First-principles data

MACE-MPA-0 (machine-learned potential) gives the point defect Sb_Si in Pd5Si [Cmcm, no. 63] (1 in 6) a substitution energy of 1.24 eV.
r2SCAN+D3(BJ) gives a (100)-oriented YAlN2 surface [Pna21, no. 33] (11.9 Å film) a theoretical band gap of 1.80 eV.